Computed values

* InGaAl2Sb2As2 (space group Cm), uniaxial [010] strain of +1.2%: vdW-DF-C09 computed minimum direct band gap 0.221 eV